DFT results

According to PBE0-D3(BJ)/SMD//B3LYP-D4 with 12 explicit outer waters, the aqueous half-reaction [Mn(HO2)2(H2O2)(OH)(H2O)2] + e⁻ ⇌ [Mn(HO2)3(H2O)3]⁻ (ligand, in any protonation state: peroxide) (remark: the method's mean absolute error on like measurements is 0.19 V) has a standard reduction potential vs SHE of 0.21 V.